First-principles data

compound & symmetry & theory & volume per atom [Å³/atom] \\
\hline
Ga$_{2}$Cd$_{3}$ZnN$_{2}$O$_{4}$ & P1 & PBEsol & 14 \\